Hg2ScLaLi2Sb4 (P-3m1) by r2SCAN meta-GGA → net spin moment 0.00 μB per atom
Ti3Mg4O10 (P-1) by r2SCAN meta-GGA → net spin moment 0.00 μB per atom
W2V2O11 (P21/c) by r2SCAN+U → net spin moment 0.00 μB per atom
Pa2AgTlN4 (P-3m1) by r2SCAN meta-GGA → net spin moment 0.00 μB per atom
GaInZnCo (P42nm) by r2SCAN meta-GGA → net spin moment 0.00 μB per atom
Li3CuS8 (R-3) by r2SCAN meta-GGA → net spin moment 0.00 μB per atom
Ra3GaN3 (P21/c) by r2SCAN meta-GGA → net spin moment 0.00 μB per atom
Ga19Pt8Sc3 (P63/mmc) by r2SCAN meta-GGA → net spin moment 0.00 μB per atom
AlSi4As (P3m1) by r2SCAN+rVV10 → net spin moment 0.00 μB per atom
AgCu3 (P4/nmm) by r2SCAN meta-GGA → net spin moment 0.00 μB per atom
IrFeCs4O6 (C2) by r2SCAN+U → net spin moment 0.00 μB per atom
WRuYO6 (Pna21) by r2SCAN meta-GGA → net spin moment 0.11 μB per atom
MgYO (Cmce) by r2SCAN meta-GGA → net spin moment 0.00 μB per atom
LiCa2NiN2 (Pmmm) by r2SCAN meta-GGA (remark: the magnetic order is undecided) → net spin moment 0.05 μB per atom
K7NaNb8O16F16 (Pm) by r2SCANh → net spin moment 0.00 μB per atom
Cu4Se3 (R-3m) by optB86b-vdW → net spin moment 0.00 μB per atom